Calculated properties

compound & system & method & net upward shift of the rhenium atom 15.95 fs into the trajectory [Å] & net upward shift of the rhenium atom 33.37 fs into the trajectory [Å] & net upward shift of the rhenium atom 49.44 fs into the trajectory [Å] & net upward shift of the rhenium atom 71.63 fs into the trajectory [Å] & net upward shift of the rhenium atom 98.39 fs into the trajectory [Å] & net upward shift of the rhenium atom 125.72 fs into the trajectory [Å] \\
\hline
clean (0001)-oriented rhenium surface & recoil ejection of Re from the surface, kick along the outward normal to the Re atom, which has 9 Re-Re bonds to the surface and is outermost, 0.79 nm² cell at 0 K, one trajectory after a recoil of 11.34 eV & r2SCAN molecular dynamics & 0.54 & 1.07 & 1.52 & 2.05 & 2.58 & 3.02 \\